Computed values

Crystal; Case; Theory; Remark; ΔE_B(Co 2p3/2) relative to the substrate line [eV]
bare Co(0001) surface; "surface Co atom (bonded to 9 Co, and to 2 C and Ru of the adsorbate; level with the adsorbate-free surface's top heavy atom) beside the adsorbed product of the step Ru(dmbd)(CO)3 → Ru(dmbd)(CO)2* + CO* (dmbd = 2,3-dimethylbutadiene), adsorbed at a surface density of 1.19 × 10¹⁴ per cm²"; RPBE ΔSCF on r2SCAN+rVV10 geometries; "its lab check passed, but had no case like this; the product may have lower forms; about the mean of a spin-split line"; -0.07
bare CoSi2(111), ending in a Si-Co-Si trilayer; "surface Co atom (bonded to 7 Si, and to Br of the adsorbate; 0.5 Å below the adsorbate-free surface's top heavy atom) beside adsorbed atomic Br, coverage 0.91 per nm²"; RPBE ΔSCF on r2SCAN+rVV10 geometries; its lab check passed, but had no case like this; -0.33